Computed values

formula & space group & system & functional & density of states within about 0.4 eV of the Fermi level [states/eV per atom] \\
\hline
As4 Ca2 Ni3 & P4mm, #99 & - & PBEsol & 0.551 \\
Ba2 Ge3 In1 Zn4 & P$\bar{4}$m2, #115 & neutral zinc-site vacancy (site 1 of 3), 30-atom cell & r2SCAN & 0.315 \\
Au2 Bi1 In2 Sb1 & P$\bar{4}$m2, #115 & - & SCAN+rVV10 & 0.316 \\
Ag1 Au9 In2 & P4/mmm, #123 & neutral indium interstitial, 24-atom cell & LDA & 0.314 \\